Compound  Space group  expt.  Theory  Result
NaTi2Cl6 (sodium titanium chloride)  Fdd2  -  DFT-PBE  largest site-resolved magnetic moment 1.13 μB; μ_0M_s 0.16 T; absolute DOS spin polarization at E_F 100 %; magnetic energy difference ΔE = E_other − E_FM (lowest-energy other order) 16 meV per magnetic atom
Cs2V5O13 (cesium vanadium oxide)  I4mm  -  DFT-r2SCAN  largest site-resolved magnetic moment 0.53 μB; μ_0M_s 0.00 T; magnetic energy difference ΔE = E_other − E_FM (lowest-energy other order) -12 meV per magnetic atom
MgNi8  I4/mmm  -  DFT-r2SCAN  largest site-resolved magnetic moment 0.68 μB; μ_0M_s 0.55 T; absolute DOS spin polarization at E_F 69 %; magnetic energy difference ΔE = E_other − E_FM (lowest-energy other order) 48 meV per magnetic atom
SrCo12B6 (strontium cobalt boride)  R-3m  -  DFT-r2SCAN  largest site-resolved magnetic moment 1.37 μB; μ_0M_s 0.63 T; absolute DOS spin polarization at E_F 13 %
SrEuCo4P4 (strontium europium cobalt phosphide)  P4/mmm  -  DFT-r2SCAN  largest site-resolved magnetic moment 6.75 μB; μ_0M_s 0.00 T; absolute DOS spin polarization at E_F 0.0 %; magnetic energy difference ΔE = E_other − E_FM (lowest-energy other order) 0.0 meV per magnetic atom
ScRuSn  P-62m  -  DFT-r2SCAN  largest site-resolved magnetic moment 0.18 μB; μ_0M_s 0.02 T; absolute DOS spin polarization at E_F 41 %; magnetic energy difference ΔE = E_other − E_FM (lowest-energy other order) 0.0 meV per magnetic atom
GdMgRh2  Fm-3m  -  DFT-PBE  largest site-resolved magnetic moment 6.92 μB; μ_0M_s 0.00 T; absolute DOS spin polarization at E_F 0.0 %; magnetic energy difference ΔE = E_other − E_FM (lowest-energy other order) -2 meV per magnetic atom
vanadium ferrite  Imma  Fe2VO4 (spinel, Fd-3m): saturation moment per atom 0.103 μB (4.2 K, at 11 kG, vibrating coil magnetometer)  r2SCAN+U  largest site-resolved magnetic moment 3.71 μB; μ_0M_s 0.15 T; magnetic energy difference ΔE = E_other − E_FM (lowest-energy other order) -143 meV per magnetic atom
LiMn3O6 (lithium manganese oxide)  P2_1/m  -  r2SCAN+U  largest site-resolved magnetic moment 3.21 μB; μ_0M_s 0.48 T; magnetic energy difference ΔE = E_other − E_FM (lowest-energy other order) -7 meV per magnetic atom
MnZr2Cl6  P-3m1  -  r2SCAN+U  largest site-resolved magnetic moment 4.45 μB; μ_0M_s 0.00 T; magnetic energy difference ΔE = E_other − E_FM (lowest-energy other order) -9 meV per magnetic atom
ZnVO3 (zinc vanadium oxide)  Cmcm  -  DFT-PBEsol  largest site-resolved magnetic moment 0.64 μB; μ_0M_s 0.00 T; magnetic energy difference ΔE = E_other − E_FM (lowest-energy other order) -3 meV per magnetic atom
KCrIrAs2 (potassium chromium iridium arsenide)  I-4m2  -  DFT-r2SCAN  largest site-resolved magnetic moment 2.75 μB; μ_0M_s 0.00 T; absolute DOS spin polarization at E_F 0.0 %; magnetic energy difference ΔE = E_other − E_FM (lowest-energy other order) -6 meV per magnetic atom